r2SCAN meta-GGA gives TaNbC2 (space group R-3m, #166) a calculated energy gap of 0.0 eV.
PBEsol, with the gap widened to HSE06's predicts that InAl3O6 (space group R3, #146) (carriers: electrons) has an ε∞ (scissor-corrected to the HSE06 gap) of 3.3 and a static dielectric constant with the band gap corrected to the HSE06 value of 11.1.
r2SCAN meta-GGA gives Ba3Zr2O7 (space group I4/mmm) an average volume per atom of 16 Å3/atom.
r2SCAN+rVV10 gives the AlGeSe(0001) surface (space group R-3m, #166) an ionization energy of 4.5 eV.
r2SCAN meta-GGA predicts that Ti3TcO (space group P4/mmm, #123) has an enthalpy of formation of -1.4 eV/atom.
r2SCAN meta-GGA gives Li2Ni5TiO8 (space group Immm, #71) an enthalpy of formation of -1.8 eV/atom.
DD-r2SCANH with spin-orbit coupling predicts that BiVO4 (space group Pnc2, #30) has an energy by which the lowest direct gap exceeds the band gap with the DD-r2SCANH functional of 0.16 eV.
r2SCAN+rVV10, from the optical spectrum gives Ba3NTe (space group Pm-3m, #221) a Drude plasma frequency of 3.47 eV.